1. bare TiN(100) versus amorphous SiO2 with 4.1 OH per nm², initial uptake of tricarbonyl(trimethylenemethane)ruthenium after the inhibitor butanethiol (100 Pa; a layer with a one-molecule gap in each cell wherever it stays), 10 Pa precursor partial pressure: transition-state theory on rev-vdW-DF2//r²SCAN+rVV10 (no better than guessing on published processes) (remark: this method missed its lab check on sticking probabilities; first steps on ideal surfaces, not a film's selectivity; one patch of a glass that a learned potential made; the reference surface relaxed to a lower form; the slab has a lower form; this approach missed its lab check on selectivity; uptake on TiN(100) is rough) log10 of the uptake rate on TiN(100) over that on SiO2 (150 °C) -27.6